Na2Ru3O8 [C2/m, monoclinic] by r2SCAN → ΔHf -1.30 eV per atom
CsSb2 [C2/m] by r2SCAN+rVV10 → energy above the convex hull 0.0 meV per atom, atomisation energy per atom 2.57 eV per atom, density ρ 4.84 g/cc, heat of formation with spin-orbit effects included -0.452 eV per atom
dysprosium [R-3m, rhombohedral] by r2SCAN → bulk modulus B 41 GPa; vs observed: Dy (P63/mmc): bulk modulus 40.3 GPa (piston-cylinder compression)
Zr3Ti4 [P6_3/m, hexagonal] by r2SCAN → ρλ along the worst axis 25.9 ×10⁻¹⁶ Ω m²
(NH4)2Cu(PO3F)2·2H2O [C2/m, monoclinic] by r2SCAN+rVV10 → density ρ 2.39 g/cc
Ca6Tl5Sn [Cmmm] by r2SCAN → plasma frequency 5.26 eV, Fermi velocity vF (rms) 8.20 ×10⁵ m/s, figure of merit ρ0λ 15.3 ×10⁻¹⁶ Ω m², lowest Drude plasma frequency 4.33 eV, ħω_p (max) 5.72 eV, resistivity–mean free path product along the best axis 13.0 ×10⁻¹⁶ Ω m²
Sn6PoSe5 [C2/m, monoclinic] by r2SCAN+rVV10 → ΔHf -0.37 eV per atom
VNi2Ir2 [C2/m] by r2SCAN → atomic volume 12.5 Å^3/atom
RbSrRu2O8 [C2/m] by HSE06 → magnitude of the largest Ru magnetic moment within atomic spheres 0.61 μB, magnitude of the largest O magnetic moment within atomic spheres 0.16 μB
Rb2Cu3CoF12 [C2/m] by r2SCAN+U → site-projected magnetic moment of Co 3.04 μB
Ba2Ag3Al4Ge [P-4m2] by r2SCAN → ρλ along the worst axis 39.2 ×10⁻¹⁶ Ω m²
Ca6Pb2NH [Fm-3m, cubic] by r2SCAN → density-of-states mass of conduction electrons 0.47 m_e, Nc at 300 K 8e+18 cm^-3, energy separation to the next conduction band 0.00 eV, mh* 0.30 m_e, valence band DOS mass 1.9 m_e, effective valence band density of states (300 K) 6.7e+19 cm^-3
Pd8CuSb2 [Immm, orthorhombic] by r2SCAN → unscreened Drude plasma energy 4.55 eV, lowest of the three principal unscreened plasma energies 4.08 eV, plasmonic FOM (−Re ε/Im ε) at 633 nm 0.36, solar-weighted absorptance of an optically thick sample 36 %, T_vis of a 10 nm film 26 %, spectral extent of optical hyperbolicity 0.00 eV
C7H5Cl2NS [P2_1/c, monoclinic] by HSE06 → theoretical lowest direct bandgap 3.82 eV, theoretical band gap in the presence of spin-orbit coupling 3.79 eV
Rb2La2PaSe6 [C2/m] by r2SCAN+rVV10 → depth of the opposite-spin VBM below the overall VBM 1.81 eV, spin splitting between the conduction band edges 0.12 eV
gamma-copper molybdate by r2SCAN → largest spin magnetic moment in an atom-centered sphere 0.67 μB
Ba2LaAg6 [P6/mmm, hexagonal] by r2SCAN → 5p orbital population per Ba atom (occupied states) 6.0, DOS-weighted average of E − EF over occupied Ba 5p states -14.06 eV, 5d orbital population per La atom (occupied states) 2.2, DOS-weighted average of E − EF over occupied La 5d states -1.99 eV, 4f orbital population per La atom (occupied states) 0.1, DOS-weighted average of E − EF over occupied La 4f states -1.76 eV
La2ZnP [Cmcm, orthorhombic] by r2SCAN+rVV10 → bulk modulus B 60 GPa
TiNiRhGa [F-43m] by r2SCAN → 3d orbital population per Ti atom (occupied states) 2.8, DOS-weighted average of E − EF over occupied Ti 3d states -2.67 eV, 3d orbital population per Ni atom (occupied states) 8.8, DOS-weighted average of E − EF over occupied Ni 3d states -2.55 eV, 4d orbital population per Rh atom (occupied states) 8.3, DOS-weighted average of E − EF over occupied Rh 4d states -3.39 eV
KSrCuH4 [P2_1/m, monoclinic] by r2SCAN → shear modulus G 12.3 GPa, modulus of elasticity 31.3 GPa, ν 0.27, density ρ 2.84 g/cc, bulk modulus of elasticity 21.8 GPa, universal elastic anisotropy (AU) 1.5
Ba2Cu3InGe4 [P-4m2, tetragonal] by r2SCAN → elastic constant C11 109 GPa, elastic constant C12 40.4 GPa, elastic constant C13 50.4 GPa, elastic constant C33 96.4 GPa, elastic constant C44 51.6 GPa, elastic constant C66 35.1 GPa
CeNiBiH2 [P6_3/mmc, hexagonal] by r2SCAN → ΔHf -0.56 eV per atom
Ca3IrSn3 [C2/m], 119Sn Mössbauer spectrum by r2SCAN → average isomer shift relative to CaSnO3 or SnO2 1.90 mm/s
PrNiZn [P-62m] by r2SCAN → elastic constant C11 107 GPa, elastic constant C12 60.6 GPa, elastic constant C13 69.8 GPa, elastic constant C33 122 GPa, elastic constant C44 39.8 GPa